| Formula | System | Theory | Remark | non-dissociative adsorption energy (negative if bound) [eV] |
|---|---|---|---|---|
| amorphous HfO2 with 6.7 OH/nm² | MoO2Cl2 adsorbed on a full inhibitor layer of ethanol (bound by EtOH + OH* → C2H5O* + H2O; 5.9 per nm²), less one molecule per cell,, 1.19 nm² cell | HSE06-D3(BJ)//r²SCAN+rVV10 | not checked against measurements; one patch of a glass that a learned potential made | -1.34 |